First-principles data

When an O atom (bonded to 3 Zn at 1.90 to 1.94 Å) in amorphous In-Ga-Zn oxide (In:Ga:Zn = 2:1:2) (defect-free, quenched sample 3) is calculated with r2SCAN (remark: such values missed their lab check; a learned potential made the glass), the oxygen-17 quadrupolar coupling C_Q is 2.92 MHz and the asymmetry η_Q of the quadrupole coupling tensor is 0.18.